Simulation summary

| Crystal | Symmetry | Case | Theory | Remark | Result |
|---|---|---|---|---|---|
| Cu<sub>2</sub>KP<sub>2</sub>Rb<sub>3</sub> | Pm | neutral vacant Rb site (site 2 of 3), supercell of 32 atoms | PBEsol | doubtful | total spin magnetic moment of the cell 0.227 μ_B; largest on-site spin moment 0.027 μ_B |
| B<sub>2</sub>Cr<sub>2</sub>Ni (010) | Immm | d<sub>slab</sub> = 10.8 Å | MACE-MPA-0 (machine-learned potential) | - | surface energy per unit area 3.2 J m-2 |
| Ni<sub>7</sub>W | P-6m2 | Ni-site Mn (site 3 of 3), 1/21 substitution | WC | - | D(E) averaged from about 0.4 eV below to about 0.4 eV above E<sub>F</sub> 1.259 states/eV per atom; spin polarization around the Fermi energy -8.83 %; total spin magnetic moment of the cell 3.87 μ_B; largest on-site spin moment 2.612 μ_B |
| Ga3Al2P4Sb | Imm2 | - | LDA | doubtful: it includes the strain energy of another functional's geometry | enthalpy of formation -0.4 eV/atom |
| Pb<sub>4</sub>SSnTe<sub>4</sub> (010) | Cm | d<sub>slab</sub> = 6.9 Å | LDA | doubtful: it includes the strain energy of another functional's geometry | surface energy per unit area 0.5 J m-2 |
| SnGeSb4Te8 | C2/m | - | r2SCAN+rVV10 | - | average interlayer spacing 13.90 Å |
| CdO<sub>3</sub>Sb | R3 | - | evGW0@PBEsol | - | calculated VBM–CBM gap 2.2 eV |
| Ag<sub>2</sub>Al<sub>2</sub>Se<sub>3</sub>Te | Fmm2 | - | PBEsol | - | aggregate shear-wave velocity V<sub>S</sub> 1.816 km s⁻¹; Θ<sub>D</sub> (elastic) 207.1 K |
| Mn<sub>4</sub>Si<sub>2</sub>Y | Cmmm | neutral Y self-interstitial, supercell of 28 atoms | r2SCAN | - | D(E) averaged from about 0.4 eV below to about 0.4 eV above E<sub>F</sub> 0.616 states/eV per atom |
| ZrO2 | P42/nmc | Pd substituting for Zr, 1 in 16 | OFR2 | doubtful: it includes the strain energy of another functional's geometry | ΔE<sub>sub</sub> 10.3 eV |
| Al<sub>2</sub>Ca<sub>3</sub>Si<sub>2</sub> (010) | Immm | d<sub>slab</sub> = 6.7 Å | r2SCAN | - | work function Φ 3.5 eV |
| Sc5SiTe5 | P-1 | - | r2SCAN | - | D(E) averaged from about 0.4 eV below to about 0.4 eV above E<sub>F</sub> 0.305 states/eV per atom |
| LaIrSn3 | I4mm | (100) surface, 4.8 Å film | HSE12s | - | calculated VBM–CBM gap 0.0 eV |
| BLaNi<sub>3</sub>Pd | P6/mmm | - | r2SCAN | - | D(E) averaged from about 0.4 eV below to about 0.4 eV above E<sub>F</sub> 0.440 states/eV per atom |
| GaV2C(11-20) surface | R3m | 8.7 Å film | r2SCAN | - | D(E) averaged from about 0.2 eV below to about 0.2 eV above E<sub>F</sub> 0.680 states/eV per atom |
| O<sub>4</sub>WZn | P2/c | Zn-site Ca, 1/4 substitution | r2SCANh | - | calculated largest E<sub>g</sub> near the Fermi energy 4.519 eV; calculated HOMO-LUMO energy gap ΔE<sub>HL</sub> 4.519 eV |